Computed values

## As lattice diffusion in face-centred cubic Ir
DFT-PBEsol results
remark: the same calculation in r2SCAN missed its lab check
E$_{m}$(As_Ir–V_Ir): 2.11 eV